Computed values

Task: estimate the r²SCAN result for ZnIr2S4 [Pnma, #62].
Answer: V/N 17.2 Å³ per atom

Task: estimate the GGA-PBEsol result for ZrTaIr2SnSb [P-4m2].
Answer: V/N 20.1 Å³ per atom

Task: estimate the r²SCAN result for BeGeSi5N8 [Pm, #6].
Answer: V/N 10.0 Å³ per atom

Q: What does r2SCAN+U give for NiGeO2 [P1, #1]?
A: The V/N is 12.6 Å³ per atom.